Q: What does PET-OMAD-S (machine-learned potential) give for Si7C4Ge3 [Imm2]?
A: The heat of formation is 0.11 eV/atom.

Task: estimate the PBEsol result for HgCd2S2Se [P3m1, no. 156].
Answer: heat of formation -0.48 eV/atom

Task: estimate the MACE-MPA-0+D3(BJ) (machine-learned potential) result for LiBi4Sb4InTe14 [P2/m, no. 10].
Answer: heat of formation -0.25 eV/atom

Q: What does rVV10 give for WMo2VO8 [Cm, no. 8] (remark: doubtful: it includes the strain energy of another functional's geometry)?
A: The heat of formation is -2.07 eV/atom.

Q: What does r2SCAN+D3(BJ) give for In4Ga2Se3S3 [Cm, no. 8] (remark: doubtful: it includes the strain energy of another functional's geometry)?
A: The heat of formation is -0.65 eV/atom.

Q: What does PBE give for 4H-ZnS?
A: The heat of formation is -0.82 eV/atom.
Experimentally, ZnS (phase not stated) has a formation enthalpy of -206 kJ/mol (298 K).

Q: What does PBE+D3(BJ) give for a sheet of PbSn3O4 [Amm2] (1 layer)?
A: The heat of formation is -1.20 eV/atom.

Task: estimate the LDA result for BaCoNiAs2 [I-4m2, no. 119] (remark: doubtful: it includes the strain energy of another functional's geometry).
Answer: heat of formation -0.65 eV/atom

Task: estimate the PBEsol result for Tl4InGa3Se8 [P-42m, no. 111].
Answer: heat of formation -0.52 eV/atom

Task: estimate the LDA result for TaInPI [P3m1, no. 156] (remark: doubtful: it includes the strain energy of another functional's geometry).
Answer: heat of formation -0.31 eV/atom

Q: What does PBEsol+D3(BJ) give for InGaSe2 [P-3m1, no. 164] (remark: doubtful: it includes the strain energy of another functional's geometry)?
A: The heat of formation is -0.45 eV/atom.

Task: estimate the PET-MAD-S 1.6 (machine-learned potential) result for AgS [C2/c, no. 15].
Answer: heat of formation -0.05 eV/atom

Q: What does PBE give for TaNb2Co3Ge2Si [Amm2, no. 38] (remark: doubtful: it includes the strain energy of another functional's geometry)?
A: The heat of formation is -0.41 eV/atom.

Q: What does r2SCAN+D3(BJ)-ATM give for delta-AuSn [P63/mmc] (remark: doubtful: it includes the strain energy of another functional's geometry)?
A: The heat of formation is -0.13 eV/atom.
In the lab, AuSn (P63/mmc) shows a formation enthalpy of -30.1 kJ/mol (NiAs type, 298 K).

Task: estimate the PBEsol result for ReSSe [P-3m1, no. 164] (remark: doubtful: it includes the strain energy of another functional's geometry).
Answer: heat of formation -0.26 eV/atom

Q: What does PBE give for WTe2 [Pmn21] (remark: doubtful: it includes the strain energy of another functional's geometry)?
A: The heat of formation is -0.08 eV/atom.
As measured, WTe2 (Pmn21) has a formation enthalpy of -38 kJ/mol (single crystal, 298.15 K, fluorine combustion calorimetry).